Computed values

| Crystal | Space group | Case | Theory | Result |
|---|---|---|---|---|
| orthorhombic AlAsS4 | P222 | - | r2SCAN+rVV10 | cell volume per atom 25.6 Å³ per atom |
| tetragonal TaFe4 | I4/m | - | r2SCAN meta-GGA | total magnetic moment per atom 1.71 Bohr magnetons per atom |
| rhombohedral TlInAt2 | R-3m | - | r2SCAN+rVV10 | average QTAIM atomic volume of Tl 34.2 Å³; average QTAIM atomic volume of In 32.6 Å³; average QTAIM atomic volume of At 53.0 Å³ |
| Tl2CeAg2S4 | C2/m | - | r2SCAN+rVV10 | elastic tensor component C46 3.7 GPa |
| monoclinic CoTaSe2 | P21/c | - | r2SCAN+rVV10 | density of states at the Fermi energy including spin-orbit interaction 0.11 per eV per atom |
| CrTaTe4 | C2/m | - | r2SCAN+rVV10 | density of states at the Fermi energy including spin-orbit interaction 0.17 per eV per atom |
| monoclinic Sb2F7 | P21/m | 121Sb nuclear gamma resonance (NGR) spectrum | r2SCAN+rVV10 | average isomer shift relative to InSb -3.32 mm/s |
| Y2Rh5CuB2 | P4/mbm | - | r2SCAN meta-GGA | density of states at the Fermi level 0.47 per eV per atom |
| monoclinic K3Ag3Ta2Se8 | C2/c | - | r2SCAN+rVV10 | centroid of the occupied Se 4p PDOS (E_VBM = 0) -2.34 eV |
| CoPt2Te6 | P-31m | - | r2SCAN+rVV10 | elastic tensor component C11 164 GPa; elastic tensor component C12 54.0 GPa; elastic tensor component C13 29.2 GPa; elastic tensor component C33 54.0 GPa; elastic tensor component C44 28.8 GPa; elastic tensor component C15 14.4 GPa |
| orthorhombic Sr2PtAgSn2 | Pmc21 | - | r2SCAN meta-GGA | unscreened Drude plasma energy 3.27 eV; smallest eigenvalue of the unscreened plasma frequency tensor 2.66 eV; lowest plasmon energy 11.51 eV; solar energy absorption of an opaque layer 48 %; luminous transmittance of a 10 nm thick film 33 %; hyperbolic spectral bandwidth Δ(ħω) 0.00 eV |
| monoclinic Y6Au2Se3S | C2/m | - | r2SCAN meta-GGA | Y–Se nearest-neighbor distance 2.80 Å; Y–S nearest-neighbor distance 2.83 Å; Y–Au nearest-neighbor distance 2.89 Å |